PBE predicts that Ga4P2AsSb (space group Pmm2) (+2% biaxial strain in the (100) plane) has an energy relative to the unstrained cell of 7.196 meV/atom and a mean in-plane stress, positive in tension of 2.463 GPa. PET-OMat-S (machine-learned potential) predicts that ordered Hf0.5Zr0.5Ni3 (space group P-6m2) (uniaxially strained by +2% along [11-20]) has an energy relative to the unstrained cell of 3.076 meV/atom and a uniaxial stress, positive in tension of 3.633 GPa. PBEsol predicts that CdCa3O4 (space group Cmmm) (-1.5% [100] uniaxial strain, lateral dimensions fixed) has an energy relative to the unstrained cell of 2.280 meV/atom and a uniaxial stress, positive in tension of -3.301 GPa. SevenNet-l3i5 (machine-learned potential) gives CoNaCs2F6 (space group R-3m) (-0.5% (0001) biaxial strain) an energy relative to the unstrained cell of 0.174 meV/atom and a mean in-plane stress, positive in tension of -0.329 GPa.